cubic ZnTe | DFT-LDA | highest zone-centre vibration of the computed cell: 190.8 cm⁻¹